Calculated properties

Formula	Symmetry	System	Functional	Remark	Surface energy γ [J m⁻²]
PbRh (10-10) surface	P6/mmm, hexagonal	-	r2SCAN+rVV10	-	1.29
Mg3Cu2	P4132	(100) surface	r2SCAN meta-GGA	-	1.10
PdW2Ta (100) surface	P42/mmc, tetragonal	-	r2SCAN meta-GGA	-	2.97
Sc7Pd39BeAlSn8	Imm2	(011) surface	r2SCAN meta-GGA	-	1.41
MgNi3Cu2	R3m	(10-11) surface	r2SCAN meta-GGA	-	1.75
ordered Sr0.5Ca0.5Cu2 (011) surface	Imm2, orthorhombic	-	DFT (PBEsol)	-	0.67
BiAg3Cl6 (0001) surface	R-3, rhombohedral	-	r2SCAN meta-GGA	may be polar	0.20
Zn3BeCa2P4 (101) surface	P21/m, monoclinic	-	r2SCAN meta-GGA	-	0.74
La5Se4S4 (100) surface	I-4, tetragonal	-	r2SCAN+rVV10	-	0.63
PtCu2I3 (110) surface	Imm2, orthorhombic	-	r2SCAN meta-GGA	-	0.01
Zr2CN (10-10) surface	P63/mmc, hexagonal	-	r2SCAN meta-GGA	-	1.81
D022 TiAl3	I4/mmm	(112) surface	r2SCAN meta-GGA	-	1.62